With DFT-HSE06, we obtain for a Ba self-interstitial (Ba_i) in BaTi5O11 (P21/c) an emission FWHM at 300 K for hole capture in charge state +1 of 0.71 eV. With DD-RSH-CAM, we obtain for F substituting for O (F_O) in ZrO2 (Pca21) (site 4a at 0.13 0.43 0.36) (remark: further charges may be stable) an emission FWHM at 300 K for hole capture in charge state 0 of 0.67 eV. Calculations on interstitial Te in BaCa5Te6 (C2/m) with r²SCAN+rVV10 with HSE06 band edges yield a full width at half maximum of the emission band at 300 K for electron capture at charge +1 of 0.29 eV. Calculations on interstitial Li in LiTaF6 (R-3) with r²SCAN with HSE06 band edges (remark: further charges may be stable) yield an emission FWHM at 300 K for hole capture in charge state 0 of 0.56 eV. With r²SCAN+rVV10 with HSE06 band edges, we obtain for a Te self-interstitial (Te_i) in Ga2TeSe2 (I41md) (remark: further charges may be stable) a full width at half maximum of the emission band at 300 K for electron capture at charge +2 of 0.47 eV. With r²SCAN+rVV10 with HSE06 band edges, we obtain for N substituting for Te (N_Te) in Y2TeSe2 (Immm) (remark: further charges may be stable) a full width at half maximum of the emission band at 300 K for electron capture at charge 0 of 0.34 eV. With r²SCAN+rVV10 with HSE06 band edges, we obtain for N substituting for O (N_O) in Ba2OSe (Pmn21) (remark: further charges may be stable) a full width at half maximum of the emission band at 300 K for electron capture at charge 0 of 0.44 eV. Calculations on a Ge vacancy (V_Ge) in Ge4Se9 (Pca21) (site 4a at 0.17 0.81 0.92) with r²SCAN+rVV10 with HSE06 band edges (remark: further charges may be stable) yield an emission FWHM at 300 K for hole capture in charge state -1 of 0.51 eV. With r²SCAN with HSE06 band edges, we obtain for a F vacancy (V_F) in cubic perovskite CsCaF3 an emission FWHM at 300 K for hole capture in charge state 0 of 0.67 eV. Calculations on N substituting for O (N_O) in BaGeTeO6 (P-6c2) with r²SCAN with HSE06 band edges yield an emission FWHM at 300 K for hole capture in charge state -1 of 0.68 eV. Calculations on H in an interstitial position (H_i) in BaSr4Au2O8 (I4/mmm) with r²SCAN with HSE06 band edges yield an emission FWHM at 300 K for hole capture in charge state 0 of 0.65 eV. Calculations on a Se vacancy (V_Se) in 2H-WSe2 (P63/mmc) with r²SCAN+rVV10 with HSE06 band edges yield an emission FWHM at 300 K for hole capture in charge state -1 of 0.19 eV. With r²SCAN+rVV10 with HSE06 band edges, we obtain for interstitial Cl in DyAl3Cl12 (P3112) a full width at half maximum of the emission band at 300 K for electron capture at charge 0 of 0.66 eV. With r²SCAN with HSE06 band edges, we obtain for antisite Ge on the Li sublattice (Ge_Li) in Li2SrGeS4 (I-42m) (remark: further charges may be stable) an emission FWHM at 300 K for hole capture in charge state 0 of 0.53 eV. Calculations on Mg substituting for Y (Mg_Y) in SrY2O4 (Fd-3m) with r²SCAN with HSE06 band edges yield a full width at half maximum of the emission band at 300 K for electron capture at charge 0 of 0.68 eV. With r²SCAN with HSE06 band edges, we obtain for interstitial W in CaWO4 (I41/a) (remark: further charges may be stable) a full width at half maximum of the emission band at 300 K for electron capture at charge +3 of 0.59 eV. With r²SCAN with HSE06 band edges, we obtain for Al substituting for Zn (Al_Zn) in ZnMo2O7 (P21) (remark: further charges may be stable) an emission FWHM at 300 K for hole capture in charge state 0 of 0.67 eV. With r²SCAN with HSE06 band edges, we obtain for Cr substituting for Sc (Cr_Sc) in ScAl7N8 (Cm) an emission FWHM at 300 K for hole capture in charge state 0 of 0.60 eV. Calculations on Ni on Si's site in Si2ON2 (Cmc21) with DFT-HSE06 (remark: further charges may be stable) yield an emission FWHM at 300 K for hole capture in charge state -2 of 0.70 eV. With r²SCAN with HSE06 band edges, we obtain for Al substituting for Si (Al_Si) in CeSiO4 (I41/amd) a full width at half maximum of the emission band at 300 K for electron capture at charge 0 of 0.54 eV. With r²SCAN with HSE06 band edges, we obtain for an O vacancy (Vac_O) in Bi4V2O11 (P-1) (site 2i at 0.44 0.81 0.14) (remark: further charges may be stable) an emission FWHM at 300 K for hole capture in charge state +1 of 0.56 eV. With r²SCAN with HSE06 band edges, we obtain for Pt substituting for Ga (Pt_Ga) in GaAs (remark: further charges may be stable) an emission FWHM at 300 K for hole capture in charge state -1 of 0.21 eV. With r²SCAN with HSE06 band edges, we obtain for Al substituting for Ge (Al_Ge) in Li4GeO4 (Cmcm) (remark: further charges may be stable) a full width at half maximum of the emission band at 300 K for electron capture at charge 0 of 0.75 eV. Calculations on an O vacancy (V_O) in Sc4In2O9 (P-3c1) (site 6f at 0.31 0 0.25) with r²SCAN with HSE06 band edges yield an emission FWHM at 300 K for hole capture in charge state +1 of 0.64 eV. With r²SCAN with HSE06 band edges, we obtain for Cl substituting for O (Cl_O) in LaV3O9 (P21/m) (site 2e at 0.07 0.25 0.35) (remark: further charges may be stable) an emission FWHM at 300 K for hole capture in charge state 0 of 0.64 eV. With DFT-HSE06, we obtain for Ti in an interstitial position (Ti_i) in h-BN (P63/mmc) a full width at half maximum of the emission band at 300 K for electron capture at charge +2 of 0.47 eV. With DFT-HSE06, we obtain for Cl on O's site in ferroelectric LiTaO3 (R3c) (remark: further charges may be stable) an emission FWHM at 300 K for hole capture in charge state 0 of 0.68 eV. Calculations on Cl substituting for O (Cl_O) in SrCu2O4 (I41/a) with r²SCAN with HSE06 band edges yield an emission FWHM at 300 K for hole capture in charge state 0 of 0.23 eV. Calculations on an O vacancy (V_O) in Sm2CoScO6 (P21/c) (site 4e at 0.33 0.03 0.24) with r²SCAN with HSE06 band edges (remark: further charges may be stable) yield a full width at half maximum of the emission band at 300 K for electron capture at charge +2 of 0.58 eV. With DFT-HSE06, we obtain for Mo on La's site in hexagonal La2O3 (P-3m1) a full width at half maximum of the emission band at 300 K for electron capture at charge +3 of 0.74 eV. Calculations on an O vacancy (Vac_O) in AlVO4 (P-1) (site 2i at 0.16 0.37 0.67) with r²SCAN with HSE06 band edges (remark: further charges may be stable) yield a full width at half maximum of the emission band at 300 K for electron capture at charge +2 of 0.66 eV. Calculations on a Sb self-interstitial (Sb_i) in Ga3AlSb4 (P-43m) with r²SCAN+rVV10 with HSE06 band edges yield an emission FWHM at 300 K for hole capture in charge state -1 of 0.18 eV.